- Mg$_5$GaSn (P4/mmm): AM05 (remark: doubtful) N(E) within ~0.4 eV of E$_F$ 0.288 states/eV per atom
- TaNb2Al (P4/mmm), (110) surface, 4.8 Å film: DFT (r2SCAN) E$_{vac}$ − E$_F$ 4.78 eV